DFT results

Ti2Sn [P63/mmc] by DFT (r2SCAN) → interband ε2 (0.5 eV) 80, interband ε2 (0.75 eV) 46, interband ε2 (1 eV) 36, interband ε2 (1.25 eV) 33, interband ε2 (1.5 eV) 24, interband ε2 (2 eV) 22
SrAg2Ga6 [Immm] by DFT (r2SCAN) → interband ε2 (0.5 eV) 35, interband ε2 (0.75 eV) 32, interband ε2 (1 eV) 28, interband ε2 (1.25 eV) 23, interband ε2 (1.5 eV) 25, interband ε2 (2 eV) 31